First-principles data

Ba2FeSnO6 [Fm-3m]; r²SCAN; magnon stiffness 240 meV Å²; exchange stiffness constant A$_{ex}$ 2.9 pJ/m